rev-vdW-DF2//r2SCAN+rVV10 gives the reaction SnH3* → SnH* + H2(g) (elimination from an adsorbed fragment; the group's H leaves with one of its own H atoms) at two bonded surface atoms (Si-SnH3 and Si-H) on H/Si(110) surface, H-covered everywhere but the reaction site (slab model with a 1.25 nm² lateral cell) (remark: not checked against measurements; a higher saddle may lie on the way; the surface rearranged as it relaxed) a forward reaction barrier, Ea,fwd of 1.17 eV and a backward barrier from the adsorbed products of 0.90 eV. r2SCAN+rVV10 predicts that the reaction H* + H* → H2(g) (recombinative desorption) at the two atoms of one dimer (Si-H and Si-H) on H-terminated Si(001)-(2×1) with one subsurface Ge atom directly below the reaction site (slab model with a 2.36 nm² lateral cell) (remark: this method missed its lab check on barriers) has a forward reaction barrier, Ea,fwd of 2.68 eV and a backward barrier from the adsorbed products of 0.51 eV. RPBE//r2SCAN+rVV10 gives the reaction AlMe2(OiPr) → AlMe(OiPr)* + Me* (AlMe2(OiPr) = isopropoxodimethylaluminium) on clean Cu(111) surface (0.88 nm² of surface per supercell) (remark: r2SCAN+rVV10 missed its lab check on barriers) an Ea from the adsorbed state of 0.47 eV and a transition-state energy relative to the separated reactants of 0.84 eV. ωB97M-V//r2SCAN+rVV10 with a CCSD(T) cluster correction gives the etch step (*O)2SiF2 + H2O(g) → (*O)SiF2(OH) + *OH (H2O breaking the Si-O back bond) on a-SiO2 surface, OH coverage 4.1 nm⁻² (initial first coordination shell of one Si: F at 1.58, 1.58 Å and O at 1.59, 1.61 Å, in-plane cell area 1.45 nm²) (remark: r2SCAN+rVV10 missed its lab check on barriers; one patch of a glass that a learned potential made; one site of one small amorphous model; the reference surface relaxed to a lower form; the surface is metastable, as it has a lower form) an intrinsic activation energy (relative to the adsorbed reactant) of 1.18 eV, a transition-state energy relative to the separated reactants of 0.86 eV, a reverse activation energy of 1.02 eV and an effective activation energy Ea,eff (largest uphill climb from any state to a later one) of 1.18 eV. HSE06-D3(BJ)//r2SCAN+rVV10 gives the reaction Ru(dmbd)(CO)2* + H2 → RuH(CO)2(dmbd·H)* on amorphous Al2O3 with 7.2 OH per nm², carrying the product of Ru(dmbd)(CO)3 → Ru(dmbd)(CO)2* + CO (1.11 nm² cell) (remark: not checked against measurements; a higher saddle may lie on the way; an unconfirmed saddle; one patch of a glass that a learned potential made; the slab has a lower form) an Ea from the adsorbed state of 0.95 eV and a transition-state energy relative to the separated reactants of 0.83 eV. HSE06-D3(BJ)//r2SCAN+rVV10 gives the reaction CH3(g) + H* → CH4(g) (abstraction by a radical) at a surface C atom on H-covered 4H-SiC(000-1) (0.98 nm² cell) (remark: r2SCAN+rVV10 missed its lab check on barriers) an activation barrier from the adsorbed state of 0.31 eV, a transition-state energy relative to the separated reactants of 0.17 eV, a backward barrier from the adsorbed products of 0.63 eV and a max(Ej − Ei) over all states i and later states j of the reaction path, including the desorbed state of 0.31 eV. rev-vdW-DF2//r2SCAN+rVV10 gives the reaction Hf(OiPr)4 → C12H27HfO4* + H* (by C-H scission, on the surface's metal atoms; Hf(OiPr)4 = tetraisopropoxohafnium) on clean (100) surface of TiN (1.78 nm² of surface per supercell) (remark: r2SCAN+rVV10 missed its lab check on barriers) an Ea from the adsorbed state of 1.83 eV and a transition-state energy relative to the separated reactants of -1.57 eV. r2SCAN+rVV10 predicts that the reaction MoOCl4 → MoOCl3* + Cl* at a full inhibitor layer of 3-hexyne (bound by hexyne → C6H9* + ½ H2; 3.4 per nm²) on bare W(110) (1.48 nm² cell) (remark: not checked against measurements; its electronic state is in doubt; the adsorbed precursor is ionized, so this holds only at about one per cell) has an Ea from the adsorbed state of 1.22 eV. optB88-vdW//r2SCAN+rVV10 gives the reaction C5H9O* → C4H9* + CO* at a full inhibitor layer of pivalic acid (bound by tBuCOOH → C5H9O* + O* + ½ H2; 2.6 per nm²) on clean Mo(110) surface (1.54 nm² of surface per supercell) (remark: r2SCAN+rVV10 missed its lab check on layers' densities and losses) an activation energy (E_act) of 1.77 eV. rev-vdW-DF2//r2SCAN+rVV10 predicts that the etch step (*Ge)2GeF2 + HCl(g) → (*Ge)GeClF2 + *GeH (HCl breaking the Ge-Ge back bond; once the site has reacted with 1 HF) on Ge(100)(2×1) with two H atoms per dimer (one on each Ge) (simulation box with 1.28 nm² in-plane area) (remark: r2SCAN+rVV10 missed its lab check on barriers) has an energy barrier from the adsorbed reactants to the transition state of 1.68 eV, a transition-state energy relative to the separated reactants of 1.38 eV and a reverse activation energy of 1.52 eV. rev-vdW-DF2//r2SCAN+rVV10 gives the ligand transfer F* + Sn(acac)2 → acac* + SnF(acac), which hands acac to the added Al atom (originally bonded to 5 F) on α-AlF3(01-12) with one added AlF3 unit (1.92 nm² cell) (remark: r2SCAN+rVV10 missed its lab check on barriers; a barrierless path may exist; a lower path may exist) an intrinsic activation energy (relative to the adsorbed reactant) of 0.15 eV, a transition-state energy relative to the separated reactants of -0.36 eV and a backward barrier from the adsorbed product state of 1.57 eV. RPBE//r2SCAN+rVV10 predicts that the reaction N-H* + Si(nPr)(OMe)3 → N-Si(nPr)(OMe)2* + MeOH (first ligand exchange) on β-Si3N4 (0001) surface with NH2 and NH densities of 6.0 and 6.0 nm⁻², respectively (slab model with a 1.50 nm² lateral cell) (remark: r2SCAN+rVV10 missed its lab check on barriers; a higher saddle may lie on the way) has an activation barrier from the adsorbed state of 1.79 eV, a transition-state energy relative to the separated reactants of 2.06 eV, a backward barrier from the adsorbed products of 1.23 eV and a max(Ej − Ei) over all states i and later states j of the reaction path, including the desorbed state of 2.06 eV. PBE0-D3(BJ) on r2SCAN+rVV10 geometries predicts that the reaction Si-O + H2O → Si-OH + H-O of one molecule with one Si-O bond in ZrSiO4 in the amorphous state (reaction at Si in 4-fold O coordination, cleaving a representative 1.64 Å bond to O that is linked to 1 Si and 2 Zr at 113° and 132° to the cleaved bond) (remark: barely checked against measurements; a learned potential made the glass; other bonds change too; probably about 0.2 eV too low, to judge by coupled cluster on molecules; the search is unsure in glasses with a metal; the highest of 3 saddles; the H passes by way of another atom; includes the molecule's move from another atom, where it may react more easily; a higher saddle may lie on the way) has an energy barrier relative to the most stable pre-reaction complex at the bond of 2.08 eV. rev-vdW-DF2//r2SCAN+rVV10 gives the reaction Ru(C6H6)(chd) → C12H13Ru* + H* (by C-H scission; Ru(C6H6)(chd) = (benzene)(1,3-cyclohexadiene)ruthenium) on amorphous WO3 with 4.1 OH per nm² (a model of tungsten's native oxide) (1.46 nm² cell) (remark: r2SCAN+rVV10 missed its lab check on barriers; a lower path may exist; one patch of a glass that a learned potential made) an Ea from the adsorbed state of 1.56 eV and a transition-state energy relative to the separated reactants of 0.69 eV. ωB97M-V//r2SCAN+rVV10 predicts that the reaction O-H* + MoO2(acac)2 → O-MoO2(acac)* + Hacac (MoO2(acac)2 = bis(acetylacetonato)dioxomolybdenum) on amorphous Ta2O5 surface bearing 4.7 OH groups per nm² (1.27 nm² of surface per supercell) (remark: r2SCAN+rVV10 missed its lab check on barriers; a higher saddle may lie on the way; a lower path may exist; one patch of a glass that a learned potential made; the slab has a lower form) has an Ea from the adsorbed state of 0.36 eV and a transition-state energy relative to the separated reactants of -1.56 eV. ωB97M-V//r2SCAN+rVV10 gives the reaction aniline → aniline* (which only swaps a proton with the surface) on amorphous HfO2 surface bearing 6.7 OH groups per nm² (1.19 nm² of surface per supercell) (remark: r2SCAN+rVV10 missed its lab check on barriers; one patch of a glass that a learned potential made; the saddle may be that of another motion; the step only swaps a proton, and leaves the molecule whole) an Ea from the adsorbed state of 1.21 eV and a transition-state energy relative to the separated reactants of -0.29 eV. ωB97M-V//r2SCAN+rVV10 gives the reaction H* + H* → H2(g) (recombinative desorption) at two bonded surface atoms (Al-H and N-H) on otherwise bare AlN(11-20) (slab model with a 1.07 nm² lateral cell) (remark: r2SCAN+rVV10 missed its lab check on barriers) a forward reaction barrier, Ea,fwd of 1.71 eV and a backward barrier from the adsorbed products of 1.02 eV.